Relaxed structures from a DFT study of CH2CHCH adsorbed on Al/Ir-terminated IrAl(110) precovered with 5.9 Al(CH3) per nm²

They can include metastable forms and reference structures, such as a clean host or a free molecule. Learned potentials proposed many of the starting structures, and made any amorphous part.

A slab (Al38C9H22Ir32), relaxed in rev-vdW-DF2 with the first 32 atoms held:
101
Lattice="10.4141 0 0 -3.4714 9.8185 0 0 0 25" pbc="T T F"
Ir 0.868 1.227 6
Al 3.471 1.227 6
Ir 6.075 1.227 6
Al 8.678 1.227 6
Al 0 3.682 6
Ir 2.603 3.682 6
Al 5.207 3.682 6
Ir 7.81 3.682 6
Ir -0.868 6.136 6
Al 1.736 6.136 6
Ir 4.339 6.136 6
Al 6.943 6.136 6
Al -1.736 8.591 6
Ir 0.868 8.591 6
Al 3.471 8.591 6
Ir 6.075 8.591 6
Al 0 0 8.126
Ir 2.603 0 8.126
Al 5.207 0 8.126
Ir 7.81 0 8.126
Ir -0.868 2.455 8.126
Al 1.736 2.455 8.126
Ir 4.339 2.455 8.126
Al 6.943 2.455 8.126
Al -1.736 4.909 8.126
Ir 0.868 4.909 8.126
Al 3.471 4.909 8.126
Ir 6.075 4.909 8.126
Ir -2.603 7.364 8.126
Al 0 7.364 8.126
Ir 2.603 7.364 8.126
Al 5.207 7.364 8.126
Al 3.474 1.228 10.242
Al 8.685 1.215 10.24
Al -0.006 3.692 10.24
Al 5.206 3.68 10.235
Al 1.722 6.139 10.239
Al 6.949 6.138 10.25
Ir 4.313 6.151 10.245
Ir 0.89 8.577 10.25
Al 3.483 8.588 10.239
Ir 0.844 1.241 10.252
Ir 6.085 1.217 10.275
Ir 2.594 3.692 10.274
Ir 7.839 3.666 10.25
Ir -0.879 6.144 10.276
Al -1.739 8.593 10.26
Ir 6.087 8.585 10.277
Al 1.758 2.445 12.347
Al 6.932 2.466 12.349
Ir 6.046 4.868 12.327
Ir 2.642 0.056 12.355
Al 3.458 4.918 12.382
Al 8.603 4.906 12.43
Al 5.237 7.277 12.363
Al -0.067 7.45 12.362
Al -3.392 9.813 12.418
Al 1.75 9.811 12.377
Ir -0.866 2.451 12.474
Ir 4.349 2.466 12.48
Ir 0.826 4.935 12.473
Ir 7.788 7.346 12.523
Ir 2.597 7.36 12.473
Ir 4.377 9.787 12.48
Al 3.488 1.1 14.362
Al 8.53 1.323 14.401
Al 0.184 3.559 14.393
Al 5.255 3.845 14.352
Al 1.489 6.306 14.395
Al 3.661 8.44 14.402
C 7.596 7.297 14.475
H 7.121 6.404 14.913
H -2.036 9.206 15.128
C -2.486 8.268 15.471
C 3.708 0.882 16.309
C 8.126 1.631 16.308
C 0.654 3.245 16.285
C 5.154 4.123 16.3
C 1.004 6.609 16.28
C 4.006 8.136 16.317
H 0.666 2.167 16.511
H 8.123 2.707 16.541
H 1.655 3.648 16.504
H -0.022 6.252 16.462
H 3.993 7.056 16.537
H 1.023 7.685 16.509
H 4.781 0.799 16.552
H 7.137 1.225 16.569
H 4.114 4.342 16.602
H 5.772 4.985 16.597
H 4.999 8.522 16.59
H -0.259 9.788 16.672
C -2.703 8.086 16.802
H 3.316 1.737 16.881
H 5.482 3.25 16.883
H 8.861 1.15 16.973
H -0.05 3.721 16.984
H 1.671 6.104 16.996
H 3.261 8.614 16.971
H 7.275 7.159 17.183
H -2.443 8.851 17.536

A slab (Al38C9H22Ir32), relaxed in rev-vdW-DF2 with the first 32 atoms held:
101
Lattice="10.4141 0 0 -3.4714 9.8185 0 0 0 25" pbc="T T F"
Ir 0.868 1.227 6
Al 3.471 1.227 6
Ir 6.075 1.227 6
Al 8.678 1.227 6
Al 0 3.682 6
Ir 2.603 3.682 6
Al 5.207 3.682 6
Ir 7.81 3.682 6
Ir -0.868 6.136 6
Al 1.736 6.136 6
Ir 4.339 6.136 6
Al 6.943 6.136 6
Al -1.736 8.591 6
Ir 0.868 8.591 6
Al 3.471 8.591 6
Ir 6.075 8.591 6
Al 0 0 8.126
Ir 2.603 0 8.126
Al 5.207 0 8.126
Ir 7.81 0 8.126
Ir -0.868 2.455 8.126
Al 1.736 2.455 8.126
Ir 4.339 2.455 8.126
Al 6.943 2.455 8.126
Al -1.736 4.909 8.126
Ir 0.868 4.909 8.126
Al 3.471 4.909 8.126
Ir 6.075 4.909 8.126
Ir -2.603 7.364 8.126
Al 0 7.364 8.126
Ir 2.603 7.364 8.126
Al 5.207 7.364 8.126
Al 8.673 1.217 10.245
Al 0.006 3.678 10.243
Al 5.213 3.686 10.238
Al 1.744 6.145 10.244
Al 6.95 6.131 10.224
Al -1.738 8.585 10.238
Al 3.472 8.591 10.227
Ir 0.871 1.221 10.286
Al 3.469 1.229 10.253
Ir 6.069 1.228 10.266
Ir 2.61 3.681 10.286
Ir 7.848 3.663 10.26
Ir -0.838 6.108 10.259
Ir 4.317 6.155 10.253
Ir 0.864 8.597 10.266
Ir 6.049 8.606 10.252
Al 5.194 0.009 12.349
Al 6.943 2.453 12.347
Ir 6.062 4.87 12.329
Ir -2.571 7.389 12.328
Al -0.001 7.365 12.346
Al 1.762 2.437 12.359
Al 3.488 4.942 12.387
Al 5.309 7.291 12.421
Al 6.916 9.792 12.384
Ir 4.35 2.448 12.522
Ir 9.542 2.445 12.473
Ir 0.877 4.918 12.473
Al 8.618 4.952 12.462
Ir 2.686 7.424 12.518
Ir 4.31 9.72 12.52
Ir -0.858 9.811 12.524
C 3.378 8.655 14.192
Al 8.523 1.282 14.384
Al 0.159 3.572 14.393
Al 5.308 3.882 14.369
Al 1.622 6.274 14.382
Al -1.905 8.434 14.369
Al 3.502 1.206 14.454
H 2.587 9.214 14.729
H 5.102 7.433 14.835
C 4.252 8.031 15.202
C 8.056 1.565 16.271
C 0.571 3.291 16.304
C 5.295 4.252 16.302
C 1.173 6.642 16.26
C -2.294 8.335 16.297
C 3.655 1.124 16.416
H 1.156 7.729 16.435
H 7.038 1.193 16.466
H 8.083 2.638 16.517
H 5.983 5.089 16.505
H 0.178 6.238 16.502
H 7.454 7.475 16.473
C 4.114 8.118 16.541
H 0.577 2.218 16.552
H 1.56 3.703 16.558
H 4.29 4.567 16.633
H -2.821 9.24 16.645
H 4.633 0.688 16.687
H 2.877 0.501 16.877
H 3.609 2.122 16.876
H 5.599 3.398 16.925
H -1.399 8.208 16.924
H 8.734 1.043 16.963
H -0.163 3.775 16.968
H 1.895 6.208 16.968
H 3.303 8.686 17.001
H 4.813 7.619 17.214

A slab (Al38C9H22Ir32), relaxed in rev-vdW-DF2 with the first 32 atoms held:
101
Lattice="10.4141 0 0 -3.4714 9.8185 0 0 0 25" pbc="T T F"
Ir 0.868 1.227 6
Al 3.471 1.227 6
Ir 6.075 1.227 6
Al 8.678 1.227 6
Al 0 3.682 6
Ir 2.603 3.682 6
Al 5.207 3.682 6
Ir 7.81 3.682 6
Ir -0.868 6.136 6
Al 1.736 6.136 6
Ir 4.339 6.136 6
Al 6.943 6.136 6
Al -1.736 8.591 6
Ir 0.868 8.591 6
Al 3.471 8.591 6
Ir 6.075 8.591 6
Al 0 0 8.126
Ir 2.603 0 8.126
Al 5.207 0 8.126
Ir 7.81 0 8.126
Ir -0.868 2.455 8.126
Al 1.736 2.455 8.126
Ir 4.339 2.455 8.126
Al 6.943 2.455 8.126
Al -1.736 4.909 8.126
Ir 0.868 4.909 8.126
Al 3.471 4.909 8.126
Ir 6.075 4.909 8.126
Ir -2.603 7.364 8.126
Al 0 7.364 8.126
Ir 2.603 7.364 8.126
Al 5.207 7.364 8.126
Al 3.47 1.229 10.231
Al 8.672 1.203 10.244
Ir 6.043 1.254 10.245
Al 0.006 3.668 10.237
Al 5.216 3.683 10.242
Al 6.953 6.134 10.238
Al -1.728 8.584 10.242
Al 3.48 8.595 10.223
Ir 0.896 1.194 10.262
Ir 2.617 3.68 10.285
Ir 7.794 3.688 10.257
Ir -0.854 6.129 10.278
Al 1.75 6.142 10.261
Ir 4.339 6.125 10.278
Ir 0.869 8.599 10.264
Ir 6.111 8.583 10.257
Al 1.723 2.44 12.346
Ir -0.835 2.466 12.332
Al 0.069 7.339 12.338
Ir 4.295 9.669 12.346
Al 5.207 0.016 12.357
Al 7.052 2.355 12.375
Al -1.724 4.888 12.377
Al 3.506 4.898 12.395
Al 5.242 7.348 12.361
Al 10.341 0.026 12.466
Ir 4.38 2.446 12.484
Ir 0.895 4.906 12.501
Ir 6.108 4.894 12.486
Ir -2.578 7.364 12.484
Ir 2.681 7.377 12.529
Ir -0.849 9.803 12.476
C 3.068 8.989 13.994
Al 3.307 1.35 14.398
Al -0.147 3.53 14.361
Al 5.439 3.528 14.409
Al 1.861 6.061 14.426
Al 6.842 6.224 14.415
Al -1.492 8.437 14.401
H 2.165 9.564 14.361
H 4.742 8.136 15.093
C 3.856 8.768 15.208
C 2.885 1.601 16.311
C 5.816 3.269 16.325
C -0.454 3.468 16.304
C 6.523 6.511 16.343
C -0.923 8.081 16.258
C 2.128 5.938 16.366
H 0.125 8.393 16.403
C 3.602 9.295 16.423
H 1.858 1.262 16.522
H 9.336 2.59 16.537
H 6.862 3.534 16.542
H -0.988 7.007 16.49
H 6.204 0.115 16.6
H 5.675 2.218 16.613
H 2.955 2.662 16.596
H -0.995 4.366 16.65
H 2.85 5.128 16.574
H 5.495 6.222 16.61
H 6.653 7.572 16.607
H 2.543 6.87 16.775
H 0.472 3.399 16.892
H 1.203 5.694 16.907
H 3.558 1.038 16.975
H 5.177 3.882 16.978
H 7.205 5.927 16.98
H -1.528 8.614 17.008
H 4.262 9.112 17.272

A slab (Al38C9H22Ir32), relaxed in rev-vdW-DF2 with the first 32 atoms held:
101
Lattice="10.4141 0 0 -3.4714 9.8185 0 0 0 25" pbc="T T F"
Ir 0.868 1.227 6
Al 3.471 1.227 6
Ir 6.075 1.227 6
Al 8.678 1.227 6
Al 0 3.682 6
Ir 2.603 3.682 6
Al 5.207 3.682 6
Ir 7.81 3.682 6
Ir -0.868 6.136 6
Al 1.736 6.136 6
Ir 4.339 6.136 6
Al 6.943 6.136 6
Al -1.736 8.591 6
Ir 0.868 8.591 6
Al 3.471 8.591 6
Ir 6.075 8.591 6
Al 0 0 8.126
Ir 2.603 0 8.126
Al 5.207 0 8.126
Ir 7.81 0 8.126
Ir -0.868 2.455 8.126
Al 1.736 2.455 8.126
Ir 4.339 2.455 8.126
Al 6.943 2.455 8.126
Al -1.736 4.909 8.126
Ir 0.868 4.909 8.126
Al 3.471 4.909 8.126
Ir 6.075 4.909 8.126
Ir -2.603 7.364 8.126
Al 0 7.364 8.126
Ir 2.603 7.364 8.126
Al 5.207 7.364 8.126
Al 3.474 1.225 10.235
Al 0.016 3.679 10.237
Al 5.216 3.677 10.242
Al 6.951 6.129 10.237
Al 1.749 6.152 10.245
Al -1.732 8.585 10.243
Ir 0.832 8.605 10.248
Al 3.472 8.58 10.224
Ir 0.88 1.219 10.285
Ir 6.073 1.228 10.266
Al 8.676 1.215 10.258
Ir 2.642 3.661 10.262
Ir 7.818 3.668 10.278
Ir 4.363 6.109 10.251
Ir -0.876 6.155 10.258
Ir 6.082 8.591 10.275
Al -1.685 4.891 12.341
Ir 0.865 4.869 12.336
Al 1.741 9.798 12.325
Al 1.768 2.45 12.381
Al 6.955 2.426 12.38
Al 3.403 4.982 12.386
Al 0.115 7.304 12.443
Al 5.255 7.325 12.4
Ir 2.736 7.452 12.351
Al 6.928 9.813 12.357
Ir 4.365 2.443 12.493
Ir 9.551 2.426 12.495
Ir 6.091 4.891 12.481
Ir -2.573 7.345 12.475
Ir 4.34 9.739 12.531
Ir -0.839 9.782 12.493
C 3.053 8.753 14.036
Al 3.608 1.127 14.419
Al 8.63 1.235 14.424
Al 0.167 3.802 14.362
Al 5.007 3.835 14.41
Al 7.163 5.98 14.399
Al -1.928 8.708 14.407
H 2.209 9.367 14.454
H 4.565 7.508 15.006
C 3.622 8.044 15.188
C 8.24 1.414 16.338
C 0.458 3.819 16.308
C 4.577 4.202 16.297
C 7.575 5.73 16.313
C -2.494 9.057 16.268
C 3.869 0.945 16.368
C 3.079 7.962 16.42
H 6.873 8.742 16.411
H 1.042 0.312 16.503
H 7.698 2.361 16.508
H 3.531 3.928 16.502
H 4.682 5.277 16.505
H -1.812 6.059 16.534
H 4.899 1.22 16.645
H 1.004 2.916 16.63
H 1.07 4.696 16.575
H 7.489 4.672 16.605
H 7.614 0.583 16.695
H 2.141 8.464 16.666
H 0.222 9.73 16.7
H 3.191 1.594 16.942
H -0.474 3.859 16.891
H 9.15 1.45 16.954
H 5.211 3.657 17.013
H 6.898 6.305 16.963
H -1.889 8.522 17.015
H 3.549 7.374 17.209
